r2SCAN+rVV10 gives UCl3F (C2/m, #12) a hole eff. mass (11° from ab-plane normal) of 13 mₑ, a m_h* along b of 17 mₑ and a m_h at 11° to [100] of 33 mₑ. r2SCAN+rVV10 shifted to the HSE06 gap predicts that SnGe2Se3 (P21/m, #11) has a calculated absorption onset energy minus bandgap of 0.12 eV, a direct absorption edge (α = 10 μm⁻¹) of 1.59 eV, an α_dir(589 nm) of 42 per μm and an ideal solar cell efficiency η (thickness L = 0.5 μm, direct absorption) of 11.2 %.